Computed values

unsupported 5-cation-layer ZrO2 (111) slab cleaved from the monoclinic P21/c phase, ε_∥ = -3% (biaxial), no surface passivation / r²SCAN on r²SCAN+rVV10 geometries (remark: not checked against measurements) / surface energy γ (mean of both faces, relative to the equally strained crystal) 1.2 J m-2 / energy difference ΔE relative to the undeformed monoclinic (P21/c) bulk crystal 436.0 meV per cation / E_rel of the parent bulk at equal strain (ref. unstrained bulk m-phase, P21/c) 78.1 meV per cation / absolute vacuum-level difference between the two surfaces 0.00 eV
substrate-free HfO2 film 8 cation layers thick, cut parallel to the (100) plane of the tetragonal P42/nmc crystal, each surface loses 2 O per 37 Å² cell and gains 2 F per O lost, hkl referred to a 3.6 × 3.6 × 5.2 Å cell / LDA on r²SCAN+rVV10 geometries (remark: not checked against measurements; it may have no barrier to the lower form; only metastable) / surface energy γ (mean of both faces, relative to the crystal and free HF and H2O at 0 K) -0.3 J m-2 / energy with respect to the bulk monoclinic (P21/c) phase and isolated HF and H2O molecules at 0 K 15.5 meV per cation / absolute vacuum-level difference between the two surfaces 0.00 eV